DFT results

HgCd3Te4 (I-42m), interstitial Al / r2SCAN+rVV10 (remark: may include the filling of a band) / Al binding energy (one added atom) -2.53 eV / insertion voltage for a single Al atom -0.84 V